- O vacancy holding one H in amorphous In-Ta oxide (In:Ta = 5:1), per-site values, averaged: r2SCAN + transition-state theory (remark: a learned potential made the glass; not checked against measurements; in r2SCAN it would probably ionise first at some sites) log10 of the lowest-barrier hop's rate per second (charge +1, H moves among the metals, at 100 °C) -2.5, log10 of the lowest-barrier hop's rate per second (charge +1, H moves among the metals, at 250 °C) 2.0, log10 of the lowest-barrier hop's rate per second (charge +1, H moves among the metals, at 400 °C) 4.5
- interstitial O in a non-crystalline In-Ga-Zn mixed oxide (In:Ga:Zn = 1:3:2 by moles of metal), per-site values, averaged: r2SCAN + transition-state theory (remark: a learned potential made the glass; not checked against measurements; it may sooner change its charge at some sites; a lower hop is often missed) log10 of the lowest-barrier hop's rate per second (charge -2, the spare oxide ion moves on, at 100 °C) 0.3, log10 of the lowest-barrier hop's rate per second (charge -2, the spare oxide ion moves on, at 250 °C) 3.9, log10 of the lowest-barrier hop's rate per second (charge -2, the spare oxide ion moves on, at 400 °C) 5.9
- O vacancy holding one H in amorphous In-La oxide (In:La = 5:1), per-site values, averaged: r2SCAN + transition-state theory (remark: a learned potential made the glass; not checked against measurements; in r2SCAN it would probably ionise first at some sites) log10 of the lowest-barrier hop's rate per second (charge +1, from H on metal to a hydroxyl, at 100 °C) -2.5, log10 of the lowest-barrier hop's rate per second (charge +1, from H on metal to a hydroxyl, at 250 °C) 1.9, log10 of the lowest-barrier hop's rate per second (charge +1, from H on metal to a hydroxyl, at 400 °C) 4.4
- interstitial H in amorphous In-Sn oxide (In:Sn = 1:1), mean over sites: DD-PBE0 + transition-state theory with r2SCAN prefactors (remark: a learned potential made the glass; not checked against measurements) log10 of the lowest-barrier hop's rate per second (charge +1, the proton moves to another O, at 100 °C) 3.5, log10 of the lowest-barrier hop's rate per second (charge +1, the proton moves to another O, at 250 °C) 6.3, log10 of the lowest-barrier hop's rate per second (charge +1, the proton moves to another O, at 400 °C) 7.8
- Cl on O's site in amorphous In-Ga-Zn oxide (In:Ga:Zn = 3:1:1), mean over sites: DD-PBE0 + transition-state theory with r2SCAN prefactors (remark: a learned potential made the glass; not checked against measurements; a lower hop is often missed; one hop doesn't show how mobile it is) log10 of the lowest-barrier hop's rate per second (charge +1, Cl moves to another place, at 100 °C) -11.1, log10 of the lowest-barrier hop's rate per second (charge +1, Cl moves to another place, at 250 °C) -4.2, log10 of the lowest-barrier hop's rate per second (charge +1, Cl moves to another place, at 400 °C) -0.4
- H interstitial in amorphous Sn-Zn-O (Sn:Zn = 1:1), per-site values, averaged: r2SCAN + transition-state theory (remark: a learned potential made the glass; not checked against measurements; in r2SCAN it would probably ionise first at some sites) log10 of the lowest-barrier hop's rate per second (charge -1, H moves among the metals, at 100 °C) 1.1, log10 of the lowest-barrier hop's rate per second (charge -1, H moves among the metals, at 250 °C) 4.5, log10 of the lowest-barrier hop's rate per second (charge -1, H moves among the metals, at 400 °C) 6.4
- Cl interstitial in amorphous In-Ga-O (In:Ga = 2:1), per-site values, averaged: HSE06 + transition-state theory with r2SCAN prefactors (remark: a learned potential made the glass; not checked against measurements; a lower hop is often missed; one hop doesn't show how mobile it is) log10 of the lowest-barrier hop's rate per second (charge -1, Cl moves to another place, at 100 °C) -4.7, log10 of the lowest-barrier hop's rate per second (charge -1, Cl moves to another place, at 250 °C) 0.3, log10 of the lowest-barrier hop's rate per second (charge -1, Cl moves to another place, at 400 °C) 3.1